Simulation summary

Compound; Case; Method; Remark; Ga 1s binding energy shift in the initial-state approximation, relative to the Ga mean in the pristine film [eV]; Initial-state gallium 1s core-electron binding energy minus that of the same atom without the defect [eV]
amorphous InGaZnO4 of low density (4.75 g/cm³); "Ga atom (bonded to 4 O; 3.74 Å from the defect) at interstitial H (charge -1; as a hydroxyl; nearest metals Zn at 2.4 Å, In at 2.7 Å, In at 2.8 Å, Zn at 2.9 Å and In at 2.9 Å)"; DFT (r2SCAN); "not checked against measurements; a learned potential made the glass; metals trap two of the electrons, and in HSE06 such forms are almost never as stable as charge +1; includes a lasting rearrangement of the glass; without the cell's charged background, about 0.2 eV higher per unit of positive charge; with the core hole its sign may differ"; 0.04; -0.19